DFT results

an undercoordinated In with one dangling bond, two bonds to As and one to O near the interface of HfO2-capped, In-terminated InAs(001) (0.3 Å into the InAs from interface 1, the upper cation-terminated (001) face of InAs against HfO2, total charge 0, reaction: In• + HCl → In-Cl + H) was studied in RPBE (remark: one path at one site in one model; the released atom ends up bonded, not free; the start is hardly a minimum; not checked against measurements), where its IS energy referenced to the separated reactants, neutral dangling bond and gas-phase HCl equals 1.76 eV.

Within DFT-HSE06, silicon dangling bond with two Si neighbors and one O neighbor, near the interface between Si(001) and HfSiO4 (0.7 Å into the Si from interface 1, the upper (001) face of Si against HfSiO4, total charge 0, reaction: among the atoms of Si• + HCl, a step that breaks O-Hf and O-H and forms Si-H and Si-Cl) (remark: one path at one site in one model; the start was held apart, and is no minimum; not checked against measurements) is found to have an IS energy referenced to the separated reactants, neutral dangling bond and gas-phase HCl of 0.83 eV.